First-principles data

| Compound | Space group | Theory | Square-wire resistivity ρ (w = 8 nm, T = 300 K) [μΩ·cm] |
|---|---|---|---|
| orthorhombic Ba2CuGeSi2 | Fmmm | DFT (PBEsol) | 115.8 |
| Zr2TlC | P63/mmc | DFT (PBEsol) | 21.4 |
| Sc5Al4 | P63/mcm | DFT (PBEsol) | 83.0 |